Task: estimate the r²SCAN result for iron substituting for platinum in ZrPtIn5 (space group P4/mmm, No. 123) (on 1 of 4 sublattice sites).
Answer: unit-cell parameter a 4.592 Å, unit-cell edge length c 7.321 Å, ⟨d⟩ from the doped site to its 8 NNs 2.699 Å and lattice volume change on a per-atom basis -0.628 %

Q: What does r2SCAN+D3(BJ) give for Cl substituting for S (next to 1 Nb and 2 Ta) in TaNb2WS8 (space group Pmm2) (1 in 16)?
A: The unit-cell parameter a is 3.287 Å, the b is 12.28 Å, the unit-cell edge length c is 5.704 Å, the ⟨d⟩ from the doped site to its 3 NNs is 2.573 Å and the lattice volume change on a per-atom basis is 0.052 %.

Q: What does GGA-PBEsol give for a slab cut parallel to the (100) plane of Ta3V2C5 (t_film ≈ 9 Å, surface ∥ parent {211}_cubic)?
A: The unit-cell parameter a is 3.066 Å, the b is 7.508 Å, the average nearest-neighbor distance ⟨d_NN⟩ is 2.016 Å and the separation of the outermost nuclei along the surface normal is 7.568 Å.

Q: What does r²SCAN give for manganese substituting for molybdenum (15-fold site) in Mo4Ni3 (space group Cmmm, No. 65) (on 1 of 16 sublattice sites)?
A: The unit-cell parameter a is 4.731 Å, the b is 8.197 Å, the unit-cell edge length c is 4.793 Å, the ⟨d⟩ from the doped site to its 15 NNs is 2.832 Å and the lattice volume change on a per-atom basis is 0.080 %.

Task: estimate the GGA-PBEsol result for Sb substituting for Co in C15 TiCo2 (space group Fd-3m) (1 in 16).
Answer: unit-cell parameter a 6.639 Å, ⟨d⟩ from the doped site to its 6 NNs 2.440 Å and lattice volume change on a per-atom basis 3.981 %

Q: What does r²SCAN give for Cs2AgAuCl6 (space group I4/mmm)?
A: The unit-cell parameter a is 7.282 Å, the unit-cell edge length c is 11.16 Å, the density ρ is 4.396 g/cm³, the average nearest-neighbor distance ⟨d_NN⟩ is 2.622 Å and the avg. NN distance (Cl) is 2.359 Å.
As measured, it has a = 7.38, c = 11.01 Å (tetragonal perovskite superlattice).

Task: estimate the r²SCAN result for copper substituting for nickel in CaNi2O5 (space group Cmcm, No. 63) (Cu doping level: 25%) (remark: not the ground state).
Answer: unit-cell parameter a 3.819 Å, b 12.02 Å, unit-cell edge length c 10.55 Å, ⟨d⟩ from the doped site to its 5 NNs 1.992 Å and lattice volume change on a per-atom basis 3.084 %

Q: What does r²SCAN give for Ba2In3Ga4Sn (space group P-4m2, No. 115)?
A: The unit-cell parameter a is 4.872 Å and the unit-cell edge length c is 11.19 Å.

Q: What does r2SCAN+rVV10 give for 1T-SiTe2?
A: The unit-cell parameter a is 3.788 Å and the unit-cell edge length c is 6.778 Å.

Task: estimate the r²SCAN result for tantalum substituting for molybdenum in V2Mo2Al3 (space group R-3m, No. 166) (on 1 of 8 sublattice sites).
Answer: unit-cell parameter a 4.365 Å, unit-cell edge length c 18.53 Å, ⟨d⟩ from the doped site to its 14 NNs 2.864 Å and lattice volume change on a per-atom basis 0.746 %

Q: What does r²SCAN give for tungsten substituting for tantalum (next to 12 Pd) in Ta3Pd7Au2 (space group I4/mmm, No. 139) (on 1 of 6 sublattice sites)?
A: The unit-cell parameter a is 3.932 Å, the unit-cell edge length c is 24.10 Å, the ⟨d⟩ from the doped site to its 12 NNs is 2.773 Å and the lattice volume change on a per-atom basis is -0.440 %.

Task: estimate the HSE result for PbHfO3 (space group P21/m).
Answer: unit-cell parameter a 5.389 Å, b 3.450 Å, unit-cell edge length c 8.327 Å, density ρ 9.534 g/cm³, average nearest-neighbor distance ⟨d_NN⟩ 2.145 Å and conventional unit-cell parameter β 102.6 degrees

Task: estimate the HSE result for rhenium substituting for germanium in Ag2GeS3 (space group Cmc2_1, No. 36) (Re doping level: 25%).
Answer: unit-cell parameter a 11.89 Å, b 7.079 Å, unit-cell edge length c 6.470 Å, ⟨d⟩ from the doped site to its 4 NNs 2.235 Å and lattice volume change on a per-atom basis 0.009 %

Q: What does GGA-PBEsol give for Fe3CoPtNi (space group P4mm, No. 99)?
A: The unit-cell parameter a is 2.646 Å, the unit-cell edge length c is 10.09 Å, the density ρ is 11.29 g/cm³, the average nearest-neighbor distance ⟨d_NN⟩ is 2.473 Å and the minimum atomic pair distance r_min is 2.391 Å.

Q: What does HSE give for Fe substituting for Ga in chalcopyrite AgGaSe2 (space group I-42d) (25% Fe)?
A: The unit-cell parameter a is 6.015 Å, the unit-cell edge length c is 11.09 Å, the ⟨d⟩ from the doped site to its 4 NNs is 2.413 Å and the lattice volume change on a per-atom basis is -0.212 %.

Task: estimate the r²SCAN result for gold substituting for platinum (next to 5 Al and 7 Pt) in Pt5Al3 (space group Pbam, No. 55) (on 1 of 20 sublattice sites).
Answer: unit-cell parameter a 5.433 Å, b 10.81 Å, unit-cell edge length c 3.980 Å, ⟨d⟩ from the doped site to its 12 NNs 2.794 Å and lattice volume change on a per-atom basis 0.602 %

Q: What does r²SCAN give for lead substituting for tin in ordered Ru2ZnSn0.5Ge0.5 (space group P4/mmm, No. 123) (on 1 of 4 sublattice sites)?
A: The unit-cell parameter a is 4.300 Å, the unit-cell edge length c is 6.154 Å, the ⟨d⟩ from the doped site to its 14 NNs is 2.868 Å and the lattice volume change on a per-atom basis is 0.683 %.

Task: estimate the r²SCAN result for copper substituting for silver in Sr2Ir3AgSn4 (space group P-4m2, No. 115) (on 1 of 4 sublattice sites).
Answer: unit-cell parameter a 4.606 Å, unit-cell edge length c 10.75 Å, ⟨d⟩ from the doped site to its 4 NNs 2.581 Å and lattice volume change on a per-atom basis -0.674 %

Q: What does r²SCAN give for copper substituting for nickel (site 1 of 2) in Fe2Pt5Ni3 (space group P4/mmm, No. 123) (Cu doping level: 8.33%)?
A: The unit-cell parameter a is 2.720 Å, the unit-cell edge length c is 18.19 Å, the ⟨d⟩ from the doped site to its 12 NNs is 2.665 Å and the lattice volume change on a per-atom basis is 0.139 %.

Task: estimate the r²SCAN result for BaIrGa2 (space group P6_3/mmc, No. 194).
Answer: unit-cell parameter a 4.297 Å and unit-cell edge length c 11.85 Å

Task: estimate the r²SCAN result for Cl substituting for S (2-fold site) in In5As3S3 (space group Pm) (1 in 9).
Answer: unit-cell parameter a 4.233 Å, b 12.55 Å, unit-cell edge length c 6.027 Å, ⟨d⟩ from the doped site to its 2 NNs 2.538 Å and lattice volume change on a per-atom basis 1.710 %

Task: estimate the HSE result for selenium substituting for magnesium in MgC2 (space group P4_2/mnm, No. 136) (on 1 of 16 sublattice sites).
Answer: unit-cell parameter a 3.955 Å, unit-cell edge length c 4.914 Å, ⟨d⟩ from the doped site to its 2 NNs 2.162 Å and lattice volume change on a per-atom basis 0.674 %

Task: estimate the GGA-PBEsol result for molybdenum substituting for iron in L12 Ni3Fe (Mo doping level: 25%).
Answer: unit-cell parameter a 3.515 Å, ⟨d⟩ from the doped site to its 12 NNs 2.497 Å and lattice volume change on a per-atom basis 2.386 %

Task: estimate the r²SCAN result for Cd substituting for Al (site 2 of 2) in NbNiAl2 (space group I-4m2) (10% Cd).
Answer: unit-cell parameter a 3.846 Å, unit-cell edge length c 8.018 Å, ⟨d⟩ from the doped site to its 12 NNs 2.877 Å and lattice volume change on a per-atom basis 2.067 %